## (2×1) oxygen-covered W(110) surface (½ ML in threefold sites), reaction MoO2Cl2 → MoOCl2* + O*, surface cell area 1.13 nm², p = 10 Pa
transition-state theory on rev-vdW-DF2//r²SCAN+rVV10 results
remark: this method missed its lab check on sticking probabilities; a bond of the adsorbed molecule is much longer than in the gas; a higher saddle may lie on the way; a structure isn't fully relaxed; the path was followed in a higher electronic state; with estimated vibrations
log10 of the rate constant from the adsorbed state in s⁻¹ at 250 °C: 10.7